Crystal; Space group; Theory; Result
NiRh2Zn3; P-3m1, #164; r2SCAN; "main component Vzz of the EFG tensor at Ni 0.21 ×10²¹ V/m²; Ni quadrupolar asymmetry parameter ηQ 0.00; Ni quadrupolar coupling constant CQ (absolute value) 0.803 MHz; Ni NQR frequency ν_NQR (highest line) 0.402 MHz"
LaIrAsF; P4/nmm; r2SCAN; "main component Vzz of the EFG tensor at La -4.61 ×10²¹ V/m²; La quadrupolar asymmetry parameter ηQ 0.00; La quadrupolar coupling constant CQ (absolute value) 23.0 MHz; La NQR frequency ν_NQR (highest line) 4.92 MHz; main component Vzz of the EFG tensor at As -9.21 ×10²¹ V/m²; As quadrupolar asymmetry parameter ηQ 0.00"
CaPdP2O7; Imma; r2SCAN; "main component Vzz of the EFG tensor at Ca -4.07 ×10²¹ V/m²; Ca quadrupolar asymmetry parameter ηQ 0.23; Ca quadrupolar coupling constant CQ (absolute value) 4.02 MHz; Ca NQR frequency ν_NQR (highest line) 0.857 MHz; main component Vzz of the EFG tensor at P 4.94 ×10²¹ V/m²; P quadrupolar asymmetry parameter ηQ 0.69"
Ba3Ca4Au4; Immm, #71; r2SCAN; "main component Vzz of the EFG tensor at Ca 0.64 ×10²¹ V/m²; Ca quadrupolar asymmetry parameter ηQ 0.79; Ca quadrupolar coupling constant CQ (absolute value) 0.629 MHz; Ca NQR frequency ν_NQR (highest line) 0.126 MHz"
Ca2PN3; Cmce, #64; r2SCAN; "main component Vzz of the EFG tensor at P -5.08 ×10²¹ V/m²; P quadrupolar asymmetry parameter ηQ 0.59"
ScHf2Ru3; P-3m1, #164; r2SCAN; "main component Vzz of the EFG tensor at Sc 0.05 ×10²¹ V/m²; Sc quadrupolar asymmetry parameter ηQ 0.00; Sc quadrupolar coupling constant CQ (absolute value) 0.288 MHz; Sc NQR frequency ν_NQR (highest line) 0.062 MHz"
AuZn2Sn4; R-3m, #166; r2SCAN; "main component Vzz of the EFG tensor at Zn -2.93 ×10²¹ V/m²; Zn quadrupolar asymmetry parameter ηQ 0.00; Zn quadrupolar coupling constant CQ (absolute value) 8.64 MHz; Zn NQR frequency ν_NQR (highest line) 2.59 MHz"
Ta4AlC2; Cmcm, #63; r2SCAN; "main component Vzz of the EFG tensor at Al -0.53 ×10²¹ V/m²; Al quadrupolar asymmetry parameter ηQ 0.08; Al quadrupolar coupling constant CQ (absolute value) 1.89 MHz; Al NQR frequency ν_NQR (highest line) 0.566 MHz; main component Vzz of the EFG tensor at C -0.75 ×10²¹ V/m²; C quadrupolar asymmetry parameter ηQ 0.34"
CsSrGaF6; P312, #149; r2SCAN; "main component Vzz of the EFG tensor at Cs -5.59 ×10²¹ V/m²; Cs quadrupolar asymmetry parameter ηQ 0.00; Cs quadrupolar coupling constant CQ (absolute value) 0.463 MHz; Cs NQR frequency ν_NQR (highest line) 0.099 MHz; main component Vzz of the EFG tensor at Sr 9.37 ×10²¹ V/m²; Sr quadrupolar asymmetry parameter ηQ 0.00"
EuMnOSe; Cmc21; r2SCAN; "main component Vzz of the EFG tensor at Eu -14.9 ×10²¹ V/m²; Eu quadrupolar asymmetry parameter ηQ 0.75; Eu quadrupolar coupling constant CQ (absolute value) 325 MHz; Eu NQR frequency ν_NQR (highest line) 89.6 MHz; main component Vzz of the EFG tensor at Mn -8.20 ×10²¹ V/m²; Mn quadrupolar asymmetry parameter ηQ 0.32"
Mg4AuSn2; Cmmm, #65; r2SCAN; "main component Vzz of the EFG tensor at Sn -15.9 ×10²¹ V/m²; Sn quadrupolar asymmetry parameter ηQ 0.91"
TiPd8Ge2; C2/m, #12; r2SCAN; "main component Vzz of the EFG tensor at Ti -2.42 ×10²¹ V/m²; Ti quadrupolar asymmetry parameter ηQ 0.06; Ti quadrupolar coupling constant CQ (absolute value) 14.4 MHz; Ti NQR frequency ν_NQR (highest line) 3.09 MHz; main component Vzz of the EFG tensor at Ge 5.93 ×10²¹ V/m²; Ge quadrupolar asymmetry parameter ηQ 0.51"
Cu2O; I41/amd, #141; r2SCAN; "main component Vzz of the EFG tensor at Cu -5.14 ×10²¹ V/m²; Cu quadrupolar asymmetry parameter ηQ 0.97; Cu quadrupolar coupling constant CQ (absolute value) 27.3 MHz; Cu NQR frequency ν_NQR (highest line) 15.7 MHz; main component Vzz of the EFG tensor at O -9.17 ×10²¹ V/m²; O quadrupolar asymmetry parameter ηQ 0.00"
cubic Pt3Al; -; r2SCAN; main component Vzz of the EFG tensor at Al 0.00 ×10²¹ V/m²
Ta4InC2As; P-6m2, #187; r2SCAN; "main component Vzz of the EFG tensor at In -20.9 ×10²¹ V/m²; In quadrupolar asymmetry parameter ηQ 0.00; In quadrupolar coupling constant CQ (absolute value) 389 MHz; In NQR frequency ν_NQR (highest line) 64.9 MHz; main component Vzz of the EFG tensor at C 0.16 ×10²¹ V/m²; C quadrupolar asymmetry parameter ηQ 0.00"
Mg2VNi3Bi3; Cc, #9; r2SCAN; "main component Vzz of the EFG tensor at V -0.79 ×10²¹ V/m²; V quadrupolar asymmetry parameter ηQ 0.19; V quadrupolar coupling constant CQ (absolute value) 0.999 MHz; V NQR frequency ν_NQR (highest line) 0.213 MHz"
Y2Ir3CuAl4; P-4m2, #115; r2SCAN; "main component Vzz of the EFG tensor at Y 5.30 ×10²¹ V/m²; Y quadrupolar asymmetry parameter ηQ 0.21; main component Vzz of the EFG tensor at Cu 3.38 ×10²¹ V/m²; Cu quadrupolar asymmetry parameter ηQ 0.00; Cu quadrupolar coupling constant CQ (absolute value) 18.0 MHz; Cu NQR frequency ν_NQR (highest line) 9.00 MHz"
Cs3ScPu2Te6; C2/m, #12; r²SCAN+rVV10; "main component Vzz of the EFG tensor at Sc 0.26 ×10²¹ V/m²; Sc quadrupolar asymmetry parameter ηQ 0.36; Sc quadrupolar coupling constant CQ (absolute value) 1.37 MHz; Sc NQR frequency ν_NQR (highest line) 0.289 MHz"
Ba2HTeF; I-4m2, #119; r²SCAN+rVV10; "main component Vzz of the EFG tensor at Ba 5.85 ×10²¹ V/m²; Ba quadrupolar asymmetry parameter ηQ 0.54; Ba quadrupolar coupling constant CQ (absolute value) 33.4 MHz; Ba NQR frequency ν_NQR (highest line) 17.5 MHz; main component Vzz of the EFG tensor at H -0.02 ×10²¹ V/m²; H quadrupolar asymmetry parameter ηQ 0.00"
BaGeSi; P213, #198; r2SCAN; "main component Vzz of the EFG tensor at Ba 3.93 ×10²¹ V/m²; Ba quadrupolar asymmetry parameter ηQ 0.00; Ba quadrupolar coupling constant CQ (absolute value) 22.4 MHz; Ba NQR frequency ν_NQR (highest line) 11.2 MHz; main component Vzz of the EFG tensor at Ge -11.1 ×10²¹ V/m²; Ge quadrupolar asymmetry parameter ηQ 0.00"
Tl3Zn2F7; I4/mmm, #139; r2SCAN; "main component Vzz of the EFG tensor at Zn -1.71 ×10²¹ V/m²; Zn quadrupolar asymmetry parameter ηQ 0.00; Zn quadrupolar coupling constant CQ (absolute value) 5.03 MHz; Zn NQR frequency ν_NQR (highest line) 1.51 MHz"
ZnInAsTe; R3m, #160; r²SCAN+rVV10; "main component Vzz of the EFG tensor at Zn -3.15 ×10²¹ V/m²; Zn quadrupolar asymmetry parameter ηQ 0.00; Zn quadrupolar coupling constant CQ (absolute value) 9.28 MHz; Zn NQR frequency ν_NQR (highest line) 2.78 MHz; main component Vzz of the EFG tensor at In 9.05 ×10²¹ V/m²; In quadrupolar asymmetry parameter ηQ 0.00"
CuRhVS4; Imma, #74; r2SCAN; "main component Vzz of the EFG tensor at V -3.38 ×10²¹ V/m²; V quadrupolar asymmetry parameter ηQ 0.52; V quadrupolar coupling constant CQ (absolute value) 4.25 MHz; V NQR frequency ν_NQR (highest line) 0.884 MHz"
NaTlPuCl6; P-31c, #163; r²SCAN+U; "main component Vzz of the EFG tensor at Cl 6.20 ×10²¹ V/m²; Cl quadrupolar asymmetry parameter ηQ 0.48; Cl quadrupolar coupling constant CQ (absolute value) 12.2 MHz; Cl NQR frequency ν_NQR (highest line) 6.35 MHz"